First-principles data

Mn substituting for Sn in Fe3Sn [P63/mmc] (1 in 6) was studied in GGA-PBEsol, where its DOS within ~0.4 eV of EF equals 0.907 states/eV per atom, its spin polarization P close to the Fermi level equals -23.53 %, its net spin magnetisation per cell equals 42.73 μB and its highest spin magnetic moment among all atomic sites equals 3.279 μB.

Within r²SCAN, neutral Se on the Hf site (Se_{Hf}) in PtHfSe2Te2 [P-3m1] (24 atoms per supercell) (remark: doubtful) is found to have a DOS within ~0.4 eV of EF of 0.201 states/eV per atom.